Computed values

fluorite CaF2, F vacancy (VF), lowest formation energy configuration for each q by HSE06 (remark: not checked against measurements) → ΔV_rel (q = -1, EF = EV) 9.7 Å3, relaxation volume (charge state -1, electron reservoir at the CBM) -2.5 Å3, rate of change of the formation energy with equibiaxial tensile strain in (001), charge -1, Fermi level at the top of the valence band -74 meV/%, linear coefficient of E_f(ε) for uniaxial stress in the [110] direction, ε > 0 in tension, charge state -1, εF at the VBM -19 meV/%
rutile GeO2 (space group P42/mnm), Si on Ge's site next to a vacancy of Ge, in its lowest form at each charge by r2SCAN (remark: not checked against measurements) → ΔV_rel (q = -2, EF = EV) 0.7 Å3, relaxation volume (charge state -2, electron reservoir at the CBM) -15.8 Å3